Relaxed structures from a DFT study of Pd on Ge's site at the Lomer edge dislocation in Ge (Fd-3m)

They can include metastable forms and reference structures, such as a clean host or a free molecule. Learned potentials proposed many of the starting structures, and made any amorphous part.

The defect in the dipole's cell (Ge559Pd), relaxed in r2SCAN:
560
Lattice="19.962 -20.1924 -2.0262 19.9653 20.1924 1.9898 0 0 16.0607" pbc="T T T"
Ge 30.618 -4.793 -0.252
Ge 26.409 -4.932 -0.063
Ge 34.815 -4.939 -0.063
Ge 20.055 -18.034 -0.021
Ge 22.156 -16.591 -0.023
Ge 18.183 -16.537 -0.015
Ge 20.502 -12.267 -0.022
Ge 24.504 -12.273 -0.024
Ge 16.6 -12.21 -0.018
Ge 12.662 -12.089 -0.015
Ge 10.646 -10.769 -0.009
Ge 14.671 -10.768 -0.015
Ge 18.571 -10.79 -0.019
Ge 22.507 -10.814 -0.026
Ge 26.567 -10.849 -0.027
Ge 8.64 -6.779 -0.006
Ge 12.638 -6.779 -0.011
Ge 16.519 -6.61 -0.016
Ge 20.4 -6.483 -0.024
Ge 24.441 -6.434 -0.033
Ge 28.567 -6.304 -0.045
Ge 32.658 -6.31 -0.038
Ge 10.64 -5.483 -0.008
Ge 6.774 -5.272 -0.007
Ge 14.507 -5.271 -0.01
Ge 18.359 -5.053 -0.019
Ge 22.342 -5.022 -0.028
Ge 9.392 -1.317 -0.009
Ge 11.885 -1.317 -0.005
Ge 5.637 -0.824 -0.004
Ge 15.64 -0.823 -0.014
Ge 1.61 -0.743 -0.003
Ge 19.675 -0.741 -0.019
Ge 23.722 -0.677 -0.03
Ge 37.5 -0.678 -0.042
Ge 30.617 -3.231 1.844
Ge 28.248 -1.944 1.933
Ge 32.982 -1.944 1.933
Ge 19.678 -19.443 1.985
Ge 22.34 -15.158 1.986
Ge 18.371 -15.126 1.99
Ge 20.405 -13.691 1.988
Ge 24.426 -13.738 1.983
Ge 16.527 -13.581 1.99
Ge 10.64 -9.432 1.998
Ge 14.666 -9.428 1.992
Ge 18.571 -9.395 1.988
Ge 22.512 -9.359 1.98
Ge 26.573 -9.342 1.979
Ge 30.61 -9.331 1.977
Ge 8.626 -8.111 2.002
Ge 12.66 -8.11 1.998
Ge 16.597 -7.981 1.993
Ge 20.499 -7.911 1.984
Ge 24.51 -7.906 1.975
Ge 28.582 -7.824 1.964
Ge 10.638 -4.18 1.999
Ge 6.863 -3.91 2.001
Ge 14.414 -3.909 1.996
Ge 18.167 -3.636 1.986
Ge 22.161 -3.587 1.978
Ge 26.287 -3.486 1.96
Ge 34.939 -3.491 1.959
Ge 8.866 -2.606 1.998
Ge 12.412 -2.606 2.003
Ge 5.186 -2.222 2.003
Ge 16.093 -2.22 1.995
Ge 20.052 -2.15 1.989
Ge 24.085 -2.101 1.975
Ge 37.138 -2.103 1.962
Ge 8.274 1.969 2.002
Ge 13.007 1.969 1.998
Ge 4.11 2.112 2.004
Ge 17.176 2.11 1.994
Ge 21.2 2.155 1.989
Ge 25.142 2.225 1.982
Ge 36.087 2.232 1.971
Ge 28.841 2.593 1.957
Ge 32.391 2.594 1.96
Ge 10.639 3.241 1.999
Ge 6.304 3.496 2.001
Ge 14.979 3.493 1.999
Ge 19.096 3.598 1.997
Ge 23.079 3.648 1.997
Ge 26.839 3.9 1.981
Ge 34.392 3.903 1.974
Ge 30.616 4.169 1.972
Ge 8.622 7.83 1.999
Ge 12.668 7.828 1.998
Ge 16.748 7.915 1.998
Ge 20.752 7.919 1.993
Ge 24.654 7.977 1.986
Ge 28.591 8.102 1.981
Ge 10.645 9.339 1.995
Ge 14.684 9.341 1.999
Ge 18.745 9.372 1.996
Ge 22.683 9.397 1.988
Ge 26.585 9.421 1.987
Ge 24.728 13.579 1.986
Ge 20.853 13.702 1.991
Ge 16.819 13.752 1.992
Ge 22.893 15.133 1.987
Ge 18.916 15.164 1.986
Ge 30.611 -4.77 3.927
Ge 20.048 -18.039 3.994
Ge 22.151 -16.593 3.991
Ge 18.173 -16.547 3.993
Ge 20.505 -12.263 3.993
Ge 24.505 -12.27 3.99
Ge 16.599 -12.21 3.997
Ge 12.66 -12.091 4.001
Ge 10.646 -10.77 4.007
Ge 14.67 -10.769 4.001
Ge 18.571 -10.789 3.997
Ge 22.51 -10.81 3.989
Ge 26.571 -10.842 3.988
Ge 8.639 -6.779 4.009
Ge 12.638 -6.778 4.003
Ge 16.521 -6.609 3.999
Ge 20.403 -6.483 3.991
Ge 24.44 -6.44 3.984
Ge 28.563 -6.305 3.972
Ge 32.659 -6.307 3.973
Ge 10.639 -5.483 4.007
Ge 6.773 -5.272 4.008
Ge 14.508 -5.27 4.005
Ge 18.362 -5.053 3.996
Ge 22.346 -5.022 3.989
Ge 26.411 -4.942 3.976
Ge 34.811 -4.945 3.974
Ge 9.392 -1.317 4.006
Ge 11.885 -1.317 4.01
Ge 5.632 -0.825 4.011
Ge 15.644 -0.824 4.001
Ge 1.602 -0.746 4.011
Ge 19.683 -0.745 3.996
Ge 23.734 -0.691 3.987
Ge 37.487 -0.692 3.974
Ge 27.845 -0.557 3.969
Ge 33.384 -0.557 3.969
Ge 7.86 0.552 4.009
Ge 13.417 0.552 4.005
Ge 3.757 0.693 4.011
Ge 17.526 0.691 4.003
Ge 21.578 0.747 3.997
Ge 25.615 0.829 3.987
Ge 35.615 0.832 3.974
Ge 29.369 1.322 3.977
Ge 31.864 1.321 3.979
Ge 10.643 4.777 4.007
Ge 6.438 4.958 4.009
Ge 14.848 4.956 4.006
Ge 18.911 5.03 4.004
Ge 22.885 5.059 4.001
Ge 26.742 5.264 3.986
Ge 34.482 5.267 3.979
Ge 30.613 5.472 3.98
Ge 8.592 6.311 4.006
Ge 12.692 6.309 4.006
Ge 16.822 6.451 4.007
Ge 20.85 6.494 4.004
Ge 24.732 6.607 3.994
Ge 28.615 6.769 3.989
Ge 32.613 6.771 3.983
Ge 14.684 10.846 4.006
Ge 18.744 10.826 4.002
Ge 22.682 10.792 3.996
Ge 26.582 10.762 3.994
Ge 24.656 12.207 3.994
Ge 16.746 12.28 3.997
Ge 20.755 12.274 3.997
Ge 12.676 12.364 3.994
Ge 19.094 16.599 3.995
Ge 23.078 16.551 3.996
Ge 21.201 18.04 3.992
Ge 19.677 -19.444 6.003
Ge 22.338 -15.159 5.998
Ge 18.37 -15.127 5.998
Ge 20.404 -13.691 5.997
Ge 24.425 -13.738 5.995
Ge 16.527 -13.581 6.006
Ge 10.64 -9.432 6.013
Ge 14.666 -9.427 6.006
Ge 18.572 -9.394 6.003
Ge 22.513 -9.358 5.997
Ge 26.578 -9.335 5.995
Ge 30.609 -9.331 5.994
Ge 8.625 -8.111 6.017
Ge 12.66 -8.11 6.013
Ge 16.597 -7.98 6.008
Ge 20.5 -7.91 6
Ge 24.511 -7.905 5.996
Ge 28.591 -7.813 5.994
Ge 10.638 -4.181 6.014
Ge 6.862 -3.91 6.016
Ge 14.414 -3.909 6.012
Ge 18.169 -3.636 6.003
Ge 22.162 -3.591 5.998
Ge 26.283 -3.49 5.994
Ge 34.942 -3.494 5.992
Ge 30.615 -3.24 5.995
Ge 8.865 -2.606 6.013
Ge 12.412 -2.607 6.018
Ge 5.184 -2.223 6.018
Ge 16.095 -2.22 6.01
Ge 20.055 -2.151 6.006
Ge 24.085 -2.103 6
Ge 37.138 -2.105 5.986
Ge 28.25 -1.958 5.994
Ge 32.977 -1.959 5.993
Ge 8.272 1.969 6.016
Ge 13.008 1.968 6.012
Ge 4.106 2.11 6.019
Ge 17.178 2.109 6.009
Ge 21.205 2.151 6.005
Ge 25.161 2.215 5.999
Ge 36.065 2.22 5.987
Ge 28.841 2.602 5.99
Ge 32.389 2.602 5.993
Ge 10.639 3.24 6.014
Ge 6.301 3.495 6.015
Ge 14.98 3.492 6.014
Ge 19.1 3.595 6.011
Ge 23.088 3.639 6.007
Ge 26.84 3.907 5.998
Ge 34.39 3.909 5.99
Ge 30.615 4.177 5.994
Ge 8.621 7.831 6.014
Ge 12.669 7.829 6.014
Ge 16.747 7.918 6.014
Ge 20.75 7.922 6.008
Ge 24.655 7.978 6.002
Ge 28.593 8.1 5.997
Ge 10.645 9.34 6.011
Ge 14.681 9.346 6.013
Ge 18.743 9.375 6.009
Ge 22.683 9.397 6.004
Ge 26.587 9.42 6.001
Ge 24.726 13.579 6.001
Ge 16.819 13.746 6.007
Ge 20.849 13.702 6.005
Ge 22.889 15.133 6.002
Ge 18.91 15.165 6.003
Ge 20.052 -18.036 8.011
Ge 22.154 -16.591 8.006
Ge 18.181 -16.538 8.004
Ge 20.502 -12.266 8.006
Ge 24.505 -12.271 8.001
Ge 16.6 -12.21 8.013
Ge 12.662 -12.089 8.016
Ge 10.646 -10.769 8.022
Ge 14.671 -10.768 8.015
Ge 18.571 -10.79 8.011
Ge 22.508 -10.813 8.004
Ge 26.569 -10.844 8.001
Ge 8.639 -6.779 8.024
Ge 12.638 -6.778 8.019
Ge 16.521 -6.609 8.014
Ge 20.403 -6.483 8.007
Ge 24.44 -6.44 8.006
Ge 28.564 -6.305 8.016
Ge 32.66 -6.307 8.017
Ge 10.639 -5.483 8.023
Ge 6.773 -5.272 8.024
Ge 14.508 -5.27 8.021
Ge 18.361 -5.053 8.013
Ge 22.346 -5.023 8.01
Ge 26.411 -4.942 8.013
Ge 34.81 -4.946 8.01
Ge 9.391 -1.317 8.021
Ge 11.885 -1.318 8.025
Ge 5.632 -0.826 8.026
Ge 15.644 -0.824 8.016
Ge 1.601 -0.747 8.028
Ge 19.683 -0.745 8.013
Ge 23.734 -0.691 8.011
Ge 37.487 -0.693 7.998
Ge 27.844 -0.557 8.017
Ge 33.384 -0.558 8.017
Ge 7.86 0.552 8.024
Ge 13.417 0.552 8.02
Ge 3.757 0.693 8.027
Ge 17.526 0.691 8.018
Ge 21.578 0.747 8.015
Ge 25.615 0.83 8.014
Ge 35.615 0.831 8.001
Ge 29.368 1.322 8.004
Ge 31.863 1.321 8.006
Ge 10.642 4.776 8.021
Ge 6.437 4.958 8.022
Ge 14.849 4.955 8.02
Ge 18.911 5.03 8.017
Ge 22.884 5.06 8.009
Ge 26.742 5.264 8.007
Ge 34.481 5.267 8.001
Ge 30.613 5.472 8.006
Ge 8.592 6.311 8.021
Ge 12.692 6.309 8.02
Ge 16.823 6.449 8.019
Ge 20.849 6.494 8.013
Ge 24.731 6.607 8.01
Ge 28.615 6.769 8.007
Ge 32.613 6.771 8
Ge 18.742 10.826 8.017
Ge 22.681 10.792 8.011
Ge 26.582 10.762 8.008
Ge 14.678 10.854 8.02
Ge 24.655 12.207 8.008
Ge 16.744 12.282 8.018
Ge 20.753 12.275 8.013
Ge 12.665 12.378 8.021
Ge 19.092 16.596 8.014
Ge 23.076 16.55 8.011
Ge 21.198 18.039 8.009
Ge 30.612 -4.77 8.063
Ge 19.685 -19.442 10.018
Ge 22.341 -15.157 10.014
Ge 18.371 -15.127 10.016
Ge 20.404 -13.692 10.013
Ge 24.427 -13.737 10.009
Ge 16.527 -13.581 10.021
Ge 10.64 -9.432 10.028
Ge 14.666 -9.428 10.021
Ge 18.571 -9.395 10.018
Ge 22.51 -9.361 10.012
Ge 26.571 -9.345 10.009
Ge 30.608 -9.331 10.012
Ge 8.625 -8.111 10.032
Ge 12.659 -8.11 10.027
Ge 16.596 -7.981 10.023
Ge 20.498 -7.912 10.016
Ge 24.508 -7.908 10.016
Ge 28.579 -7.828 10.021
Ge 10.638 -4.181 10.03
Ge 6.863 -3.91 10.031
Ge 14.414 -3.909 10.027
Ge 18.167 -3.636 10.018
Ge 22.16 -3.587 10.017
Ge 26.287 -3.486 10.027
Ge 34.939 -3.491 10.026
Ge 8.865 -2.606 10.029
Ge 12.411 -2.607 10.033
Ge 5.186 -2.222 10.034
Ge 16.093 -2.22 10.026
Ge 20.051 -2.15 10.023
Ge 24.085 -2.101 10.025
Ge 37.138 -2.104 10.011
Ge 8.273 1.969 10.031
Ge 13.006 1.968 10.027
Ge 4.108 2.111 10.034
Ge 17.175 2.109 10.024
Ge 21.199 2.155 10.02
Ge 25.14 2.227 10.015
Ge 36.084 2.229 10.004
Ge 28.84 2.594 10.023
Ge 32.39 2.594 10.026
Ge 10.639 3.24 10.028
Ge 6.303 3.496 10.03
Ge 14.979 3.492 10.027
Ge 19.096 3.596 10.025
Ge 23.078 3.649 10.016
Ge 26.838 3.901 10.015
Ge 34.392 3.903 10.007
Ge 30.616 4.169 10.015
Ge 8.621 7.831 10.028
Ge 12.668 7.829 10.027
Ge 16.747 7.918 10.025
Ge 20.751 7.919 10.022
Ge 24.654 7.977 10.017
Ge 28.591 8.102 10.012
Ge 10.645 9.34 10.03
Ge 14.68 9.346 10.027
Ge 18.744 9.373 10.025
Ge 22.682 9.397 10.018
Ge 26.585 9.421 10.016
Ge 24.726 13.579 10.016
Ge 16.819 13.745 10.029
Ge 20.849 13.702 10.022
Ge 22.889 15.133 10.019
Ge 18.91 15.165 10.024
Ge 30.614 -3.23 10.146
Ge 28.246 -1.942 10.054
Ge 32.981 -1.946 10.055
Ge 20.054 -18.032 12.025
Ge 22.156 -16.59 12.021
Ge 18.179 -16.54 12.024
Ge 20.502 -12.267 12.023
Ge 24.504 -12.273 12.018
Ge 16.6 -12.21 12.028
Ge 12.662 -12.089 12.031
Ge 10.646 -10.77 12.037
Ge 14.671 -10.769 12.03
Ge 18.571 -10.79 12.026
Ge 22.507 -10.814 12.02
Ge 26.567 -10.849 12.016
Ge 8.639 -6.779 12.039
Ge 12.637 -6.778 12.034
Ge 16.519 -6.61 12.029
Ge 20.399 -6.483 12.022
Ge 24.439 -6.435 12.02
Ge 28.564 -6.309 12.028
Ge 32.655 -6.306 12.033
Ge 10.639 -5.483 12.038
Ge 6.774 -5.272 12.039
Ge 14.507 -5.271 12.036
Ge 18.358 -5.053 12.028
Ge 22.341 -5.023 12.027
Ge 34.813 -4.937 12.05
Ge 9.392 -1.317 12.036
Ge 11.884 -1.318 12.04
Ge 5.636 -0.824 12.041
Ge 15.64 -0.823 12.031
Ge 1.609 -0.743 12.043
Ge 19.674 -0.741 12.028
Ge 23.722 -0.676 12.027
Ge 37.499 -0.68 12.016
Ge 7.862 0.553 12.039
Ge 13.415 0.553 12.035
Ge 3.762 0.694 12.041
Ge 17.52 0.693 12.032
Ge 21.568 0.749 12.028
Ge 25.603 0.845 12.017
Ge 35.626 0.844 12.006
Ge 29.362 1.285 12.022
Ge 31.868 1.283 12.024
Ge 10.643 4.777 12.036
Ge 6.439 4.959 12.037
Ge 14.848 4.955 12.034
Ge 18.91 5.03 12.031
Ge 22.884 5.059 12.028
Ge 26.741 5.262 12.022
Ge 34.483 5.265 12.015
Ge 30.613 5.477 12.017
Ge 8.592 6.311 12.036
Ge 12.692 6.309 12.035
Ge 16.822 6.45 12.033
Ge 20.85 6.493 12.03
Ge 24.731 6.606 12.025
Ge 28.613 6.77 12.021
Ge 32.615 6.771 12.014
Ge 14.683 10.846 12.036
Ge 18.744 10.824 12.033
Ge 22.681 10.791 12.026
Ge 26.582 10.762 12.023
Ge 24.655 12.207 12.024
Ge 16.746 12.28 12.039
Ge 20.754 12.274 12.029
Ge 19.094 16.599 12.034
Ge 23.078 16.551 12.027
Ge 21.201 18.039 12.027
Ge 26.407 -4.936 12.05
Ge 27.786 -0.563 12.08
Ge 33.436 -0.567 12.084
Ge 12.673 12.367 12.051
Ge 30.604 -4.793 12.243
Ge 19.687 -19.441 14.033
Ge 22.341 -15.157 14.03
Ge 18.371 -15.127 14.032
Ge 20.404 -13.693 14.031
Ge 24.427 -13.738 14.027
Ge 16.528 -13.582 14.035
Ge 10.64 -9.432 14.043
Ge 14.666 -9.428 14.037
Ge 18.57 -9.395 14.034
Ge 22.509 -9.361 14.027
Ge 26.566 -9.352 14.025
Ge 30.609 -9.328 14.025
Ge 8.625 -8.111 14.047
Ge 12.66 -8.11 14.043
Ge 16.596 -7.981 14.038
Ge 20.498 -7.912 14.031
Ge 24.506 -7.91 14.026
Ge 28.564 -7.837 14.024
Ge 10.639 -4.181 14.045
Ge 6.866 -3.909 14.047
Ge 14.411 -3.909 14.042
Ge 18.157 -3.635 14.033
Ge 22.139 -3.581 14.028
Ge 26.274 -3.413 14.021
Ge 34.951 -3.417 14.025
Pd 30.615 -3.151 14.026
Ge 8.867 -2.607 14.044
Ge 12.411 -2.607 14.048
Ge 5.192 -2.221 14.049
Ge 16.087 -2.219 14.041
Ge 20.037 -2.149 14.037
Ge 24.058 -2.104 14.03
Ge 37.165 -2.108 14.018
Ge 28.336 -2.025 14.016
Ge 32.894 -2.024 14.031
Ge 8.275 1.97 14.046
Ge 13.006 1.969 14.042
Ge 4.11 2.112 14.049
Ge 17.174 2.111 14.039
Ge 21.199 2.157 14.034
Ge 25.141 2.225 14.03
Ge 36.085 2.229 14.016
Ge 28.847 2.595 14.021
Ge 32.384 2.596 14.023
Ge 10.639 3.24 14.044
Ge 6.304 3.496 14.045
Ge 14.978 3.493 14.043
Ge 19.095 3.596 14.041
Ge 23.082 3.646 14.038
Ge 26.842 3.898 14.028
Ge 34.39 3.9 14.021
Ge 30.616 4.175 14.024
Ge 8.622 7.83 14.043
Ge 12.668 7.828 14.043
Ge 16.748 7.915 14.04
Ge 20.752 7.919 14.038
Ge 24.654 7.978 14.032
Ge 28.59 8.101 14.027
Ge 10.645 9.339 14.047
Ge 14.684 9.34 14.042
Ge 18.745 9.371 14.041
Ge 22.682 9.397 14.034
Ge 26.585 9.421 14.032
Ge 24.727 13.579 14.031
Ge 20.852 13.702 14.037
Ge 16.818 13.752 14.045
Ge 22.892 15.133 14.035
Ge 18.914 15.165 14.042
Ge 27.794 -0.568 15.962
Ge 33.444 -0.563 15.966
Ge 17.52 0.693 16.048
Ge 21.569 0.75 16.044
Ge 25.606 0.841 16.043
Ge 35.628 0.848 16.032
Ge 29.365 1.283 16.02
Ge 31.87 1.284 16.022
Ge 18.91 5.031 16.047
Ge 22.884 5.059 16.044
Ge 26.741 5.262 16.033
Ge 34.483 5.266 16.026
Ge 30.613 5.477 16.029
Ge 20.85 6.493 16.048
Ge 24.731 6.606 16.04
Ge 28.613 6.77 16.036
Ge 32.615 6.771 16.029
Ge 18.745 10.824 16.048
Ge 22.682 10.792 16.042
Ge 26.582 10.762 16.039
Ge 24.656 12.208 16.039
Ge 16.749 12.278 16.049
Ge 20.755 12.274 16.044
Ge 19.115 16.606 16.045
Ge 23.088 16.552 16.042
Ge 21.216 18.041 16.04
Ge 7.863 0.553 16.055
Ge 13.415 0.553 16.051
Ge 3.763 0.695 16.057
Ge 10.643 4.777 16.051
Ge 6.439 4.958 16.053
Ge 14.848 4.955 16.05
Ge 8.592 6.311 16.052
Ge 12.693 6.309 16.051
Ge 16.821 6.45 16.05
Ge 14.69 10.837 16.05
Ge 12.691 12.355 16.052
